hydroxylated m-HfO$_{2}$(-111) with terminal and bridging OH coverages of 2.3 and 2.3 nm⁻², O atom (bonded to C and Ti, and to Hf of the surface; one of 3 alike) of intact adsorbed Ti(OMe)4, adsorbed at an areal density of 0.76/nm²
functional: r²SCAN on r²SCAN+rVV10 geometries
remark: a bond of the surface opens
Q$_{Bader}$ of O (ground state): -1.20 e
Bader charge on O in the core-hole state, including the charge of the hole: -0.73 e
extra electrons in the adsorbate's Bader volumes with the core hole relative to the ground state (overestimate of charge transfer): 0.20
max–min spread in initial-state O 1s chemical shifts among like atoms: 0.52 eV